formula  functional  remark  result
4H-SiC covered by Zn0.6Ti0.4O1.02N0.25  r²SCAN with hybrid band edges  a learned potential made the glass; this method failed a lab check: barrier for electrons  conduction band offset of Zn0.6Ti0.4O1.02N0.25 with respect to 4H-SiC -0.506 eV
NbAl3 on diamond(111)  r²SCAN with HSE06 band edges  this method failed its lab check  electron Schottky barrier 4.44 eV; hole Schottky barrier 0.85 eV
Cu (111) on a Zr-terminated SrZrO3 (101) substrate  r²SCAN+rVV10 with HSE06 band edges  -  electron Schottky barrier 1.91 eV
trigonal Ta2C (0001) contact to cubic ErAuSn (110)  r²SCAN+rVV10 with HSE06 band edges  this method failed a lab check: a barrier's change between two metals on one substrate; 4f levels left out  electron Schottky barrier 0.07 eV; hole Schottky barrier -0.04 eV
orthorhombic CrB (010) contact to monoclinic Ta2O5 (100)  r²SCAN+rVV10 with HSE06 band edges  this method failed a lab check: a barrier's change between two metals on one substrate  electron Schottky barrier 1.83 eV; hole Schottky barrier 2.85 eV
CuAu (101) on a Pb-terminated PbTiO3 (100) substrate  r²SCAN+rVV10 with HSE06 band edges  -  electron Schottky barrier 1.60 eV
TiGe2 on O-terminated diamond(111)  r²SCAN with HSE06 band edges  this method failed its lab check  electron Schottky barrier 4.09 eV; hole Schottky barrier 1.20 eV
Pt7Cu/InP (110) contact  r²SCAN with HSE06 band edges  this method failed its lab check  electron Schottky barrier 0.21 eV; hole Schottky barrier 1.13 eV